AuAlSnS4 (I-4)
functional: HSE06 hybrid DFT
calculated smallest direct gap: 2.182 eV